Computed values

r²SCAN predicts that HfTi3N4 in I4/mmm has a lattice constant a of 4.328 Å, a lattice constant c of 8.626 Å, a density of 7.772 g cm⁻³ and a ⟨dNN⟩ of 2.147 Å.

r²SCAN gives trigonal AgCuF₆ in P312 a lattice constant a of 4.851 Å, a density of 5.000 g cm⁻³ and a ⟨dNN⟩ of 1.905 Å.